thorium iridium arsenide ThIrAs in I41md, #109 | GGA-PBE | calculated E_gap: 0.00 eV
antifluorite Be2C | r²SCAN | calculated E_gap: 1.53 eV
CuIn5Po8 in P-42m, #111 | r2SCAN+rVV10 | calculated E_gap: 0.00 eV
magnesium aluminum telluride MgAl2Te4 in I-4, #82 | HSEsol | calculated E_gap: 2.87 eV